Calculated properties

According to HSE06@PBE, Cs2SiF6(110) surface (Fm-3m) (thickness t = 12.5 Å) has an electron affinity of 1.07 eV.

At the DFT (PBEsol) level, LaAgO2(11-20) surface (R-3m) (thickness t = 7.6 Å) shows an electron affinity of 1.74 eV.

According to DFT (PBEsol), In2AlP2Sb(010) surface (Imm2) (thickness t = 8.5 Å) has an electron affinity of 4.12 eV.

According to DFT (PBEsol), Na3Cl2I(11-20) surface (P-3m1) (thickness t = 8.5 Å) has an electron affinity of 2.30 eV.

At the PBE+D3(BJ) level, a two-dimensional crystal of In2SeS (Cm) (2-layer slab) (remark: doubtful) shows an electron affinity of 4.54 eV.

At the PBE+D3 level, ilmenite-type ZnSnO3(0001) surface (R-3) (thickness t = 4.7 Å) shows an electron affinity of 3.78 eV.

According to DFT (LDA), Pb5S4Se(100) surface (C2/m) (thickness t = 18.5 Å) has an electron affinity of 4.23 eV.

At the HSE06@PBE level, NaInF4(11-20) surface (R-3m) (thickness t = 5.8 Å) shows an electron affinity of 4.13 eV.